Crystal; Symmetry; Case; Theory; Calculated energy separation between the highest filled and lowest empty states [eV]
germanium nitride; P31c, No. 159; N-site C (CN) (site 3 of 4), 1 in every 16 substituted; HSEsol; 0.000
Pb2CdSn3Te6; P4/mmm; -; RPBE; 0.000
Nb₂Ta₂AsP₃; Cm, No. 8; Nb-site Hf (HfNb) (site 1 of 2), x_Hf = 25%; DFT-PBE; 0.000
Al2NP; P3m1; neutral N-on-P antisite, 72-atom cell; DFT-PBE; 0.000